Calculated properties

ordered Hf₀.₅Zr₀.₅O₂ in Pc, F_O-V_O, polar orthorhombic phase, Hf and Zr in alternate (001) planes, charge 0, spin 1/2, on the O site with 2 Hf and 1 Zr at a mean 2.11 Å and the O site with 2 Hf and 2 Zr at a mean 2.19 Å, about C1 symmetry, nucleus: Zr with 6 O at 2.05 to 2.27 Å, 3.53 Å from the atom with the most spin | HSE06 (remark: not checked against measurements) | ⁹¹Zr nuclear quadrupole coupling constant (NQCC) -22.1 MHz | η 0.73
monoclinic ZrO2 in P21/c, Cl on O's site next to a vacancy of O, charge -2, spin 1/2, on the O site with 4 Zr at a mean 2.21 Å and the O site with 3 Zr at a mean 2.09 Å, about C1 symmetry, nucleus: Zr with 6 O at 2.10 to 2.30 Å, with the most spin | DD-PBE0 on HSE06 geometries (remark: not checked against measurements) | ⁹¹Zr nuclear quadrupole coupling constant (NQCC) -30.8 MHz